First-principles data

Within RPBE//rev-vdW-DF2, the loss of one H atom from adsorbed CH3OH to the Mo(321) surface, leaving CH3O* and H*, at a CH2CHCH2 precoverage of 2.7 per nm² (supercell area of 1.11 nm²) (remark: any barrier to entering the layer is left out) is found to have an ETS relative to the gas-phase reactant of 0.24 eV.
the dissociation of adsorbed (CH3)3CNH2 into adsorbed CH3C(CH2)(CH3)NH2 and H on the Ru(0001) surface precovered with 1.9 MeCp ligands per nm² (supercell area of 1.59 nm²) was studied in rev-vdW-DF2 (remark: this method missed its lab check on clean surfaces' barriers; any barrier to entering the layer is left out), where its ETS relative to the gas-phase reactant equals -0.40 eV.